DFT results

* amorphous HfO₂ bearing 6.7 fluorine atoms per square nanometer, intact adsorbed PH3, surface concentration Γ = 0.84 nm⁻²: r2SCAN on r2SCAN+rVV10 geometries (remark: one small patch, and a learned potential made the glass; the surface is metastable, as it has a lower form; a bond of the surface opens) shift of the vacuum level by the adsorbate (relative to the adsorbate-free surface) -0.57 eV